Simulation summary

Compound & Case & Method & Remark & Result \\
\hline
gas-phase DEA channel GaF(OH) + e⁻ → GaF + OH⁻ & - & ωB97M-V//ωB97X-D3(BJ) & not checked against measurements & thermochemical threshold at 0 K 0.10 eV \\
amorphous indium gallium zinc oxide with an atomic ratio of In:Ga:Zn = 2:1:1 & H atom (neighbours Ga at 1.63 Å (which has 3 O), Ga at 1.79 Å (4 O); nearest O at 2.41 and 2.48 Å) at an O vacancy holding one H (charge -1; as H on metal; the missing O was bonded to 2 Ga and 1 Zn; nearest metals Ga at 1.7 Å, Ga at 1.9 Å, Zn at 2.4 Å, Ga at 2.6 Å and Ga at 3.7 Å) & HSE06 on r2SCAN geometries & such values missed their lab check, which had only other elements; a learned potential made the glass; the structure isn't a minimum in HSE06; metals trap two of the electrons, and in HSE06 such forms are almost never as stable as charge +1 & NQCC C_Q for ²H 0.096 MHz; electric-field-gradient (EFG) asymmetry η 0.07 \\
dissociation of aqueous [Zr(C$_{2}$H$_{4}$NO$_{2}$)(OH)$_{3}$(H$_{2}$O)] into H⁺ and [Zr(C$_{2}$H$_{4}$NO$_{2}$)(OH)$_{4}$]⁻ & ligand, in any protonation state: glycinate & r2SCAN-D4/SMD//B3LYP-D4 with 12 explicit outer waters & the same calculation in ωB97M-V/SMD missed its lab check; the method's mean absolute error on like measurements is 2.6 log units & acid dissociation constant (pKa) at 25 °C 6.1 \\
SiHCl$_{2}$* → SiHCl* + Cl* on the Si-terminated Mo$_{3}$Si(110) surface & - & harmonic transition-state theory on optB88-vdW//rev-vdW-DF2 & the same calculation in rev-vdW-DF2 missed its lab check on barriers & log10 of the forward rate constant in s⁻¹ at 200 °C 10.3; log10 of the forward rate constant in s⁻¹ at 300 °C 10.7; log10 of the forward rate constant in s⁻¹ at 400 °C 10.9; common logarithm of the rate constant of the back reaction in s⁻¹ per site, at 300 °C and unit coverages 10.6 \\
silicon (100) surface in the 2×1 reconstruction with one chlorine atom bonded to each dimer atom & surface Cl atom (bonded to Ga of the adsorbate; 3.0 Å above the adsorbate-free surface's top heavy atom) beside reacted GaEt3 (split into C4H10ClGa (with Cl from the slab, with no bond to the surface) and C2H5 (on Si)), at a coverage of 0.85/nm² & r2SCAN on r2SCAN+rVV10 geometries & other products may be lower & Bader charge on Cl in the ground state -0.64 e; final-state Bader charge of Cl, including the core-hole charge 0.09 e \\
1T-ZrS$_{2}$ monolayer, free-standing, with adjacent upper-face and lower-face S vacancies at minimum separation and one Sn atom & - & rev-vdW-DF2 on r2SCAN+rVV10 geometries & the same calculation in r2SCAN+rVV10 missed its lab check; the empty opening is metastable & E$_{sheet}$ + E$_{free}$ atom − E$_{sheet}$+atom at the most stable site 2.87 eV; ΔE at the most stable site, relative to an adatom on the defect-free sheet -0.19 eV \\
gaseous TiOCl⁻ & triplet, anion of: chlorooxotitanium & ωB97X-D3(BJ) & - & zero-point energy 0.090 eV \\
Cu2O(100) with 5.6 bridging OH per nm² (a model of copper's native oxide) & reaction O-H* + Mo(MeCp)(CO)2(NO) → O-Mo(CO)2(NO)* + MeCpH (Mo(MeCp)(CO)2(NO) = dicarbonyl(methylcyclopentadienyl)(nitrosyl)molybdenum), 1.43 nm² cell & r2SCAN+rVV10 & this method missed its lab check on barriers & energy barrier with respect to the adsorbed state 1.14 eV; transition-state energy relative to the separated reactants 0.24 eV \\
the transition state in the aqueous cleavage of the Si-C bond of Si(CH3)2(OH)-CH3 (a cluster model of a low-k organosilicate) by OH⁻ & 3 further explicit waters, etchant at 1 mol/L, direct path with no adduct; at this point: Si-O forms, Si-C breaks and H transfer & ωB97M-V/SMD//B3LYP-D4 & - & Wiberg bond order between the central Si and the leaving C 0.26; intrinsic atomic orbital (IAO) charge on the Si center 1.63 e; IAO partial charge of the leaving carbon atom -1.04 e; Wiberg bond index of the forming Si–O bond 0.64 \\
CH3Cl adsorbed on Ni-terminated δ-Ni2Si(100) (axes b < a < c) & - & detailed balance with unit sticking on optB88-vdW//rev-vdW-DF2 & the same calculation in rev-vdW-DF2 missed its lab check on binding energies & log10 of the thermal desorption rate constant k$_{des}$ in s⁻¹ at 200 °C 7.3; log10 of the thermal desorption rate constant k$_{des}$ in s⁻¹ at 300 °C 8.6; log10 of the thermal desorption rate constant k$_{des}$ in s⁻¹ at 400 °C 9.4 \\
gaseous SnCl2 & name: tin dichloride & CCSD(T)//ωB97X-D3(BJ) & not checked against measurements & IE_v 10.26 eV; adiabatic ionization energy 10.00 eV; E(neutral) − E(anion) with both at the neutral equilibrium geometry 1.37 eV; AEA 1.58 eV; VDE of the anion 1.74 eV \\
gas-phase reaction W(NEt2)5 → W(NHEt)(NEt2)4 + C2H4 & - & r2SCAN-D4//PBE0-D3(BJ) & not checked against measurements & enthalpy of reaction at 298 K 42.9 kJ/mol \\
gas-phase dissociative ionization e⁻ + Zr(OEt)2 → Zr(OEt)⁺ + OEt + 2 e⁻ & - & ωB97M-V//ωB97X-D3(BJ) & not checked against measurements; a ground state's spin is unsure; spin-contaminated; a structure keeps a stray imaginary mode & thermochemical threshold at 0 K 10.77 eV \\
freestanding HfO$_{2}$ membrane with (101) faces and 5 cation layers, derived from the tetragonal P42/nmc polymorph & orientation given for a 3.6 × 3.6 × 5.2 Å bulk cell, each surface carrying 6 adsorbed H$_{2}$O per 45 Å² & r2SCAN+rVV10 & not checked against measurements; some molecules are loosely bound and turn easily; sensitive to the arrangement of H & absolute difference in E$_{vac}$ between the top and bottom surfaces 0.01 eV; ionisation energy minus that of the adsorbate-free film (taken from the bulk valence band edge, mean of both sides) -2.04 eV \\
aqueous species In(C$_{3}$H$_{3}$NS)(H$_{2}$O)$_{5}$³⁺ & octahedral, singlet, ligand bound by 1 ring N; ligand, in any protonation state: thiazole & B3LYP-D4/C-PCM with no outer waters & - & largest harmonic wavenumber 3793 1/cm \\
(2×2)-O/Ru(0001) (0.25 ML, hcp hollow) & C atom (in C8H10O2Ru; bonded to 3 H and C; one of 2 alike) of the adsorbed product of the step Ru(dmbd)(CO)3 → Ru(dmbd)(CO)2* + CO* (dmbd = 2,3-dimethylbutadiene), at a coverage of 0.99/nm² & r2SCAN ΔSCF on r2SCAN+rVV10 geometries & its lab check passed, but had no case like this; the product may have lower forms & C 1s core-electron binding energy (CEBE) from E$_{F}$ on a scale anchored to one measured line 284.39 eV \\